PET-OMat-S (machine-learned potential) run on trigonal CoNiCu (P3m1) finished: B0 = 177 GPa